trigonal Cl6 Cs1 Ho1 Mn1 (#149)
functional: r2SCAN+U+rVV10
effective density of valence states at 300 K: 7.5e+20 per cm³
distance to the next valence band of its spin: 0.00 eV
distance to the valence top of the other spin: 1.05 eV

orthorhombic Cd1 Cr2 S1 Se3 (#44)
functional: r2SCAN
effective density of valence states at 300 K: 1.5e+20 per cm³
distance to the next valence band of its spin: 0.00 eV
distance to the valence top of the other spin: 0.09 eV

monoclinic Fe1 Mo1 O6 Sr2 (#14)
functional: r2SCAN+U
effective density of valence states at 300 K: 6.2e+19 per cm³
distance to the next valence band of its spin: 0.08 eV
distance to the valence top of the other spin: 1.15 eV

monoclinic F5 Fe6 O7 (#6)
functional: r2SCAN+U
effective density of valence states at 300 K: 9.5e+19 per cm³
distance to the next valence band of its spin: 0.16 eV
distance to the valence top of the other spin: 0.09 eV

monoclinic Br8 Na2 Np1 Sr1 (#10)
functional: r2SCAN+rVV10
effective density of valence states at 300 K: 2.3e+20 per cm³
distance to the next valence band of its spin: 0.11 eV
distance to the valence top of the other spin: 0.04 eV

perovskite YbCoO$_3$
functional: r2SCAN+U
effective density of valence states at 300 K: 2.3e+20 per cm³
distance to the next valence band of its spin: 0.00 eV
distance to the valence top of the other spin: 0.20 eV

monoclinic Cl4 Rb1 U1 (#15)
functional: r2SCAN+U
effective density of valence states at 300 K: 7.4e+19 per cm³
distance to the next valence band of its spin: 0.07 eV
distance to the valence top of the other spin: 2.26 eV

monoclinic Cl6 Hg3 Pu1 S2 (#12)
functional: r2SCAN+rVV10
effective density of valence states at 300 K: 5.1e+19 per cm³
distance to the next valence band of its spin: 0.04 eV
distance to the valence top of the other spin: 0.29 eV